DFT results

Crystal, Symmetry, Method, Remark, Energy relative to the composition-weighted average of Na₂LaYS₄ and Na₂LaYTe₄ in their P2/m forms [meV per atom]
Na2LaYTe2S2, P2/m, DFT (PBEsol), doubtful: the cell and its end members may not have kept one structure, 73.71
YLaNa₂TeS₃, Pm, B1WC, doubtful: it includes the strain energy of another functional's geometry, 40.41